DFT results

r2SCAN+rVV10 run on NH3 on β-Si3N4(0001) with surface coverages of 6.0 OH/nm² and 6.0 NH/nm², molecular adsorbate, areal density 0.67 nm⁻² (remark: not checked against measurements; the surface is metastable, as it has a lower form) finished: ΔE_ads (negative means binding) = -0.67 eV